{"formula": "Cu substituting for Ru at the metastable form of the coincidence interface of RuAl(110) with O-terminated α-quartz SiO2(0001)", "case": "most stable solute position, Γ = 1/1.26 atoms/nm², 10:6 interface supercell, twisted by 0°, SiO2 lattice strained 1.1% and -1%", "xc": "DFT-r2SCAN", "remark": "an idealized interface, with no sites tried inside the SiO2; the partner has distorted; the clean interface may be only metastable; the host has moments that may be an artifact; the interface was relaxed in a higher electronic state", "minimum Cu-O distance from the solute [Å]": 2.04, "minimum Cu-Al distance from the solute [Å]": 2.46, "minimum Cu-Ru distance from the solute [Å]": 2.50, "atoms-in-molecules (AIM) charge of the Cu solute atom [e]": 0.07, "Hirshfeld-projected local moment on the Cu impurity atom [μB]": 0.01, "Cu solute Voronoi volume [Å³]": 17.1}